Computed values

LDA gives Sn3SeTeS in C2 (remark: doubtful: it includes the strain energy of another functional's geometry) an energy of mixing from Sn3SeTe2 and Sn3SeS2 in the Immm structure of 32.78 meV/atom. HSE06 predicts that S₃Se₂Sn₆Te in C2 (remark: doubtful: the cell and its end members may not have kept one structure) has an energy of mixing from Sn3SeTe2 and Sn3SeS2 in the Immm structure of 4.077 meV/atom.